Computed values

underdense amorphous InGaZnO4 of density 4.75 g/cm³, O atom (bonded to 2 In and 1 Ga; 2.55 Å from the defect) at an O vacancy (charge +2; the missing O was bonded to 2 In and 1 Ga; nearest metals In at 2.2 Å, Ga at 2.3 Å, Zn at 2.8 Å and In at 3.3 Å) | r²SCAN (remark: not checked against measurements; a learned potential made the glass; includes a lasting rearrangement of the glass; without the cell's charged background, about 0.2 eV higher per unit of positive charge; with the core hole its sign may differ) | initial-state ΔBE(O 1s) vs. the O mean in the defect-free film 0.62 eV | initial-state oxygen 1s core-electron binding energy minus that of the same atom without the defect 0.43 eV